First-principles data

Task: estimate the PBE0-D3(BJ)/SMD//B3LYP-D4 with 12 explicit outer waters result for the solution equilibrium [WOF6]^2- + HF <=> [WF7(OH)]^2- with water as the solvent (remark: not checked against measurements, and ωB97M-V/SMD's mean absolute error on binding constants is 1.8 log units).
Answer: log10 of the equilibrium constant at 25 °C -16.1

Task: estimate the HSE06 (partly with r2SCAN force constants) + T-matrix and Boltzmann transport result for lithium incorporated on the zinc sublattice in rhombohedral ZnInGaO4 (space group R3m, no. 160) (modeled as ordered, q = -1 defects at 1E20/cm³, no phonon scattering by electrons or holes) (remark: the same calculation in r2SCAN missed its lab check on dopants that give free carriers; the real, disordered material conducts heat much less well).
Answer: mean phonon-defect scattering rate from the mass change alone (0.5 THz) 0.0037 ns⁻¹, mean phonon-defect scattering rate from the mass change alone (1 THz) 0.059 ns⁻¹, mean phonon-defect scattering rate from the mass change alone (1.5 THz) 0.29 ns⁻¹, mean phonon-defect scattering rate from the mass change alone (2 THz) 0.93 ns⁻¹, mean phonon-defect scattering rate from the mass change alone (3 THz) 9.2 ns⁻¹ and mean phonon-defect scattering rate from the mass change alone (4 THz) 25 ns⁻¹

Q: What does r2SCAN-D4//ωB97X-D3(BJ) give for the gas-phase dissociation Mo(OMe) → Mo + OCH3 (remark: not checked against measurements)?
A: The bond dissociation energy at 0 K is 2.92 eV.

Q: What does transition-state theory on rev-vdW-DF2//r2SCAN+rVV10 give for the reaction [C4H9S]* + MoO2Cl2 → Cl* + [C4H9S]MoO2Cl at a full inhibitor layer of butanethiol (bound by BuSH → C4H9S* + H*; 5.1 per nm²) on clean TiSi2(001) with the C54 structure (lateral cell area 1.57 nm², under 10 Pa of gas) (remark: not checked against measurements; from a constrained structure, not a true saddle; the slab has a lower form; the true top may be higher; with estimated vibrations)?
A: The Arrhenius activation energy of the reaction from the adsorbed state (400 °C) is 1.11 eV, the log10 of the rate constant of the reaction from the adsorbed state in s⁻¹ (400 °C) is 2.1 and the log10 of the reaction probability per collision (400 °C) is -11.1.

Q: What does RPBE ΔSCF on r2SCAN+rVV10 geometries give for a C atom (bonded to 3 H and C; C-C 1.53 Å) of intact adsorbed ZnEt2 on Mo(110) (clean surface) (coverage = 0.89/nm2) (remark: its lab check passed, but had no case like this; at best metastable, as a reacted form is lower; a charge-transfer final state, so the main line may lie higher)?
A: The core-level C 1s binding energy (from the Fermi level, calibrated to one measured line) is 284.44 eV.

Task: estimate the one-shot HSE06 on r2SCAN+rVV10 orbitals and geometries result for a freestanding (-111)-oriented monoclinic HfO2 (P21/c) thin film with a thickness of 6 cation layers (bare, doped with 1 La for Hf and 1 interstitial H per 44 Å² cell, dopants in the second cation layer) (remark: not checked against measurements).
Answer: solution energy (taking up hexagonal La2O3 and H2O and giving off monoclinic HfO2) 1.042 eV per La

Task: estimate the HSE06 result for phosphorus incorporated on the sulfur sublattice in zinc blende CdS (atoms exchanged with reservoirs of the pure elements) (remark: not checked against measurements).
Answer: formation energy with Fermi level in mid gap 2.53 eV, most stable charge with Fermi level in mid gap -1 e, formation energy with Fermi level at valence band top (charge +2) 1.72 eV, formation energy with Fermi level at valence band top (charge +1) 2.15 eV, formation energy with Fermi level at valence band top (charge 0) 2.75 eV and formation energy with Fermi level at valence band top (charge -1) 3.58 eV

Task: estimate the PBEsol ΔSCF on r2SCAN+rVV10 geometries result for an F atom (in C2F3O2; bonded to C; one of 3 alike) of reacted CF3COOH (split into C2F3O2 (on Ti) and H (on N)) on bare TiN (100) substrate (coverage = 0.86/nm2) (remark: not checked against measurements; other products may be lower; the hole is probably overscreened in this small cell; a charge-transfer final state, so the main line may lie higher).
Answer: core-level F 1s binding-energy shift (relative to F bonded to C in gaseous CF3COOH, after adding the adsorbate-free surface's work function) -2.70 eV

Q: What does CCSD(T)//ωB97X-D3(BJ) give for the gas-phase dissociative ionization e⁻ + AuI → Au + I⁺ + 2 e⁻ (remark: not checked against measurements; includes a large, rough spin-orbit shift)?
A: The thermochemical threshold energy at 0 K is 12.56 eV.

Task: estimate the PBE0-D3(BJ) result for the gas-phase reaction SbH2(SiMe3) → SbH2 + SiMe3.
Answer: bond dissociation enthalpy at 298 K 251.6 kJ/mol and reaction entropy at 298 K and 1 bar 156 J/(mol K)

Task: estimate the harmonic transition-state theory on RPBE//rev-vdW-DF2 result for *CF3C(O)O → *CF2C(O)O + *F over Rh(211).
Answer: log10 of the forward rate constant in s⁻¹ (200 °C) -3.5, log10 of the forward rate constant in s⁻¹ (300 °C) -0.5, log10 of the forward rate constant in s⁻¹ (400 °C) 1.6 and log10 of the backward rate constant in s⁻¹ (300 °C, per site at unit coverages) 3.1

Q: What does HSE06 give for H_i in a-In-Ga-Zn-O (In:Ga:Zn = 1:3:6) (N = 154 atoms, sample 7) (remark: a learned potential made the glass; not checked against measurements; the RPA puts such levels lower in energy)?
A: The transition level below conduction band (+1/-1, between each charge's most stable site, counting only the hydride at -1) is -0.35 eV and the transition level below conduction band (+1/-1, between each charge's most stable site) is -0.24 eV.